Within SevenNet-0 (machine-learned potential), Ag3 Co1 (Cmmm) is found to have an E$_f$ of 0.28 eV per atom.

Within LDA, rutile VO2 (P42/mnm) (+2% uniaxial strain along [001], other dimensions held) is found to have a total magnetic moment per atom of 0.30 μ_B/atom.

Al3 As2 P1 (P3m1) was studied in r²SCANh, where its calculated energy gap equals 2.19 eV.

Ge3Si3N8 (Pm) (-1.5% biaxial strain in the (100) plane) was studied in SevenNet-l3i5 (machine-learned potential), where its strain energy per atom equals 5.921 meV per atom and its average of the two in-plane principal stresses (tension taken as positive) equals -5.498 GPa.

B2AsSb (P-4m2) (-2% biaxial strain in the (001) plane) was studied in r2SCAN, where its softest optical mode frequency at q = 0 (negative if unstable) equals 160.4 1/cm.

Within r2SCAN, rutile-type CaBr$_2$ (at 2 GPa) is found to have a harmonic mean of the directional hole effective masses of 1.546 m_e.

Ir1 Mo2 (Fm$\bar{3}$m) was studied in PBEsol, where its volume per atom equals 17.7 Å^3/atom.

Within PBEsol, ordered Ga$_{0.25}$Al$_{0.75}$S (I$\bar{4}$2m) (at 2.5 GPa) is found to have a volumetric change of -6.261 %.